Simulation summary

r²SCAN shifted to the HSE06 gap predicts that Pr₂ScRhO₆ [P2₁/c] has a zero-frequency electronic refractive index of 2.19, a high-frequency dielectric constant of 4.79, a real part of the complex refractive index at 589 nm of 2.25, a long-wavelength birefringence of 0.035, a birefringence (λ = 589 nm) of 0.039 and a νd of 30. r²SCAN shifted to the HSE06 gap predicts that RbNaNiAs₂ [Cmcm] has a zero-frequency electronic refractive index of 2.86, a high-frequency dielectric constant of 8.17, a real part of the complex refractive index at 589 nm of 4.20, a long-wavelength birefringence of 0.305, a birefringence (λ = 589 nm) of 1.072 and a photon energy hν at the 1 per micron onset of direct absorption of 2.02 eV. r²SCAN+U+rVV10 gives Rb₂AgFeCl₆ [Fm3̄m] an average QTAIM atomic volume of Rb of 27.8 Å3, an average QTAIM atomic volume of Ag of 17.5 Å3, an average QTAIM atomic volume of Fe of 9.2 Å3 and an average QTAIM atomic volume of Cl of 28.9 Å3. r2SCAN meta-GGA predicts that Ni₃AuN [Pmmm] has a Vzz(N) of -3.43 ×10²¹ V/m², an EFG asymmetry parameter η at the N site of 0.15, a magnitude of e²qQ/h at the N site of 1.70 MHz and a highest N NQR frequency of 1.34 MHz. r2SCAN meta-GGA predicts that Ca3Tl [Fm-3m] has a formation energy from the elements of -0.21 eV atom⁻¹. r2SCAN meta-GGA predicts that Y2Au3Si2 [C2/m] has an absorptive part of the interband relative permittivity at 0.5 eV of 25, an absorptive part of the interband relative permittivity at 0.75 eV of 21, an absorptive part of the interband relative permittivity at 1 eV of 19, an absorptive part of the interband relative permittivity at 1.25 eV of 25, an absorptive part of the interband relative permittivity at 1.5 eV of 22 and an absorptive part of the interband relative permittivity at 2 eV of 22. r2SCAN meta-GGA predicts that HfPdPt₂ [P4/mmm] has a real part of the dielectric function at 633 nm of 31 and an imaginary part of the dielectric constant at a wavelength of 633 nm of 39. r2SCAN meta-GGA predicts that Y4Sc3 [C2/m] has a volume of 29.8 A^3/atom.